First-principles data

We ran DFT-HSE06 on the N-Si pair (N_O–Si_Hf) in hafnium zirconate (HfZrO4) in Pc (polar orthorhombic phase, Hf and Zr in alternate (001) planes, charge 0, spin 1/2, on the O site with 2 Hf and 1 Zr at a mean 2.11 Å, about C1 symmetry, nucleus: Zr with 6 O at 2.11 to 2.31 Å and 1 N at 2.32 Å, 2.32 Å from the atom with the most spin) (remark: this charge is never the stable one; the isotropic part is numerically unsure by about 3 MHz; the isotropic part lacks core polarization) and found that its isotropic component of the ⁹¹Zr hyperfine tensor is 14.0 MHz.

We ran r2SCAN on HSE06 geometries on Si on Zr's site next to Si on Zr's site in monoclinic ZrO2 in P21/c (charge -1, spin 1/2, about C1 symmetry, nucleus: Zr with 7 O at 2.03 to 2.31 Å, 5.79 Å from the atom with the most spin) (remark: hardly checked against measurements for such a metal; this charge is never the stable one; much of the isotropic part may be the PAW potential's error; the isotropic part is numerically unsure by about 3 MHz; the orbital term is left out, and may be large; the isotropic part lacks core polarization; in a test radical the isotropic part was over 25% off the all-electron value) and found that its isotropic component of the ⁹¹Zr hyperfine tensor is -6.59 MHz.

When the La-Zr pair (La_Hf–Zr_Hf) in monoclinic hafnium(IV) oxide (charge +2, spin 3/2, about C1 symmetry, nucleus: Zr with 7 O at 2.05 to 2.19 Å, part of the defect, 7.86 Å from the atom with the most spin) is calculated with r2SCAN on HSE06 geometries (remark: the isotropic part is numerically unsure by about 3 MHz; the isotropic part lacks core polarization; in a test radical the isotropic part was over 25% off the all-electron value), the isotropic component of the ⁹¹Zr hyperfine tensor is 4.22 MHz.

We ran DFT-HSE06 on the Zn-Zr pair (Zn_Al–Zr_Al) in alpha-aluminum(III) oxide in R-3c (charge -1, spin 1/2, about C1 symmetry, nucleus: Zr with 6 O at 1.96 to 2.23 Å, part of the defect and with the most spin) (remark: hardly checked against measurements for such a metal; much of the isotropic part may be the PAW potential's error; the isotropic part is numerically unsure by about 3 MHz; the orbital term is left out, and may be large; the isotropic part lacks core polarization) and found that its isotropic component of the ⁹¹Zr hyperfine tensor is 137 MHz.